CeOs4B4 in P4_2/n, tetragonal / DFT-PBE / computed band gap: 0.0 eV
EuAl2H8 in P-1, triclinic / DFT-r2SCAN / computed band gap: 0.7 eV
BeAlSiO4F in Cc, monoclinic / DFT-r2SCAN / computed band gap: 7.1 eV
cubic double perovskite NaBa2OsO6 / DFT-HSE06 / computed band gap: 0.8 eV
NbO(AsO4) in P4/n, tetragonal / DFT-HSE06 / computed band gap: 4.8 eV
RaPdF4 in Cmc21 / DFT-HSE06 / computed band gap: 3.7 eV
Ba2Cd2P2Te in R-3m, rhombohedral / DFT-HSE06 / computed band gap: 1.4 eV
ThAgGeSb in P4/nmm, tetragonal / DFT-r2SCAN / computed band gap: 0.0 eV